DFT results

Task: estimate the r2SCAN+U result for NiInO3 (space group R3c).
Answer: magnetic moment at the Ni site 1.21 Bohr magnetons and magnetic moment at the O site -0.09 Bohr magnetons